Calculations on orthorhombic lanthanum dititanate (Cmc21, No. 36) ((001) biaxial strain, ε = +2%) with r²SCAN (remark: doubtful) yield a hole mass (harmonic mean over directions) of 3.623 m_e.
Calculations on orthorhombic ordered InAs0.5Sb0.5 (Pmn21, No. 31) with PET-OMat-S (machine-learned potential) yield a volume of 33 Å³ per atom.